Calculated properties

DFT-PBEsol gives a single layer of SnS-type SnS (at +2% strain along the zigzag axis with the other axis held, in a form that is relaxed from a start with the two planes slid opposite ways, and the metals close together between the chalcogens, on the polar form's lattice) (remark: not checked against measurements) an E_tot w.r.t. the polar form of 447.69 meV per 4-atom cell.
DFT-r2SCAN predicts that a SnSiSeTe monolayer of the SnS structure type whose top side carries Si and Te and whose bottom side carries Sn and Se (in a form with the polar displacement along the diagonal, on its own relaxed lattice) (remark: not checked against measurements; the gap closes away from the polar form, so it's sensitive to the k-mesh) has an E_tot w.r.t. the polar form of 42.52 meV per 4-atom cell.
DFT-PBEsol gives monolayer SnGeS2 in the SnS structure, Ge and S on top, Sn and S at the bottom (in a form with no polar shift, on the polar form's lattice) (remark: not checked against measurements) an E_tot w.r.t. the polar form of 99.07 meV per 4-atom cell.
r²SCAN+rVV10 gives monolayer SiGeSe2 in the SnS structure, Si and Se on top, Ge and Se at the bottom (second-lowest form kept from a search in a 2×2 cell, on the polar form's lattice, space group P1) (remark: not checked against measurements; the gap closes away from the polar form, so it's sensitive to the k-mesh; only roughly relaxed, and may have returned to the polar or another known form) an E_tot w.r.t. the polar form of -5.00 meV per 4-atom cell.
DFT (LDA) gives an SnS-type monolayer of Si2SSe (Si and S above, Si and Se below) (in a form that is relaxed from a start with the two planes slid opposite ways, and the metals close together between the chalcogens, on the polar form's lattice) (remark: not checked against measurements; the gap closes away from the polar form, so it's sensitive to the k-mesh; the gap closes, so it's sensitive to the k-mesh) an E_tot w.r.t. the polar form of -865.70 meV per 4-atom cell.
DFT-r2SCAN predicts that a single GeSe sheet adopting the SnS crystal structure (at +1% biaxial strain, in a form that is relaxed from a start with the two planes slid opposite ways, and the metals close together between the chalcogens, on the polar form's lattice) (remark: not checked against measurements) has an E_tot w.r.t. the polar form of -31.03 meV per 4-atom cell.